Simulation summary

At the r²SCAN level, orthorhombic Al2GaP2As (space group Imm2) shows a wavenumber of the lowest-lying optical phonon at the Brillouin zone centre (negative if imaginary) of 99.98 cm^-1, a lattice thermal conductivity at room temperature, averaged over x, y and z of 40.73 W/mK and a mean κ_lat of the monoisotopic crystal at room temperature of 41.35 W/mK. At the optB86b-vdW level, MoPt2 (space group I4/mmm) (on the lattice of TaPt2) shows an average Fermi velocity of 2.133 10⁵ m/s. At the HSE level, Hf3Si (space group Pm-3m) shows an average Fermi velocity of 4.641 10⁵ m/s. At the r²SCAN level, trigonal InLiRbCsH6 (space group P3m1) shows a wavenumber of the lowest-lying optical phonon at the Brillouin zone centre (negative if imaginary) of 44.62 cm^-1, a one-third of the trace of the high-frequency dielectric tensor of 3.290, a n∞ (orientational average) of 1.814 and a Δn (ne − no) of 0.059. According to r²SCAN, B2 RhMn ((110)-plane biaxial strain: +2.4%) has a density ρ of 9.219 g cm⁻³, a mean nearest-neighbour distance of 2.608 Å, a shortest Mn–neighbor distance in the first coordination shell of 2.608 Å, a first-shell Mn bond distance (max.) of 2.680 Å and a perpendicular strain ε⊥ along the (110) normal of -1.784 %. At the SOGGA level, trigonal IrBaAsO6 (space group P312) shows a formation energy of -1.56 eV per atom. At the GGA-PBEsol level, hexagonal ZnCdCs2P2 (space group P-6m2) (remark: without LO-TO splitting) shows a top zone-centre optical mode of 319 cm^-1. At the r²SCAN level, hexagonal CoTe (space group P63/mmc) shows a density ρ of 8.984 g cm⁻³, a mean nearest-neighbour distance of 2.599 Å, a lattice constant a of 3.867 Å, a cell length c of 5.326 Å and an average distance from the Co site to its 8 nearest neighbors of 2.615 Å. Experiment gives it a density of 8.77 g/cm³ (B8) and a = 3.89 Å (NiAs type, nominal composition). According to PET-OMAD-S (machine-learned potential), V5Mo2 (space group I4/mmm) (at 2.5 GPa) has a wavenumber of the lowest-lying optical phonon at the Brillouin zone centre (negative if imaginary) of 53.99 cm^-1. At the r²SCAN level, rhombohedral AlRuCl6 (space group R-3m) (remark: not the ground state) shows a maximum spin magnetic moment on a single atom of 0.756 μ_B. At the r²SCAN level, hexagonal Ga3Ni2Sr (space group P6/mmm) shows a formation energy of -0.40 eV per atom. At the GGA-PBEsol level, orthorhombic HfAuAgLi2S4 (space group I222) shows an effective mass of electrons of 0.33 mₑ.